Calculated properties

Within DFT (PBE), HfZrRe2Si2 [P-62m, #189] is found to have a formation energy of -0.78 eV per atom.
Cd3F2Br2Cl2 [Fmmm] (-0.5% uniaxial strain along [001]) was studied in DFT (PBE), where its longest distance from F to its first shell of neighbours equals 2.156 Å and its mean transverse strain equals 0.132 %.
Within DFT (LDA), BaF2 [Pnma] (on the lattice of PbF2) (remark: doubtful) is found to have a hole mass (harmonic mean over directions) of 1.971 m_e.
Within DFT (PBE), titanium orthosilicate (TiSiO4) [F-43m, #216] is found to have a shear modulus (Hill average) of 25.85 GPa, a Young's modulus (Hill average) of 71.98 GPa, an elastic constant C11 of 133.8 GPa, an elastic constant C12 of 99.76 GPa and an elastic constant C44 of 34.24 GPa.
Within DFT (LDA), ordered Hf0.25Zr0.75O2 [C222, #21] (+3% (100) biaxial strain) is found to have a lattice constant a of 5.392 Å, a lattice constant b of 10.87 Å, a lattice constant c of 5.781 Å, a density of 5.688 g/cm³, a mean distance to the nearest neighbour of 2.051 Å and a shortest distance from Zr to its first shell of neighbours of 2.057 Å.
A sheet of CrSBr (-1.2% uniaxial strain in its plane, at right angles to a shortest lattice vector) was studied in WC, where its theoretical band gap equals 0.54 eV.
Within MACE-MPA-0+D3(BJ) (machine-learned potential), 2H-SnS2 [P-3m1] (+1.6% biaxial strain in the (0001) plane) is found to have a volume of 22.6 Å³ per atom.
Within PET-OMat-S+D3(BJ) (machine-learned potential), Rb5PH2 [P4/mmm, #123] is found to have a formation energy of -0.13 eV per atom.
A 2D form of Zr2TaTiSe8 was studied in DFT (r2SCAN) (remark: doubtful), where its density of states within about 0.2 eV of the Fermi level equals 0.337 states/eV per atom.
Within PW91, TaZrSi2 [R-3m, #166] is found to have a volume of 18.3 Å³ per atom.
TaWSi2 [Pmmm, #47] (at p = 3 GPa) was studied in DFT (LDA), where its density of states within about 0.2 eV of the Fermi level equals 0.494 states/eV per atom and its mean Fermi velocity equals 6.951 10⁵ m/s.
Within DFT (LDA), Ti2S3Se [P3m1] (-0.8% biaxial strain in the (0001) plane) is found to have a density of states within about 0.2 eV of the Fermi level of 0.276 states/eV per atom.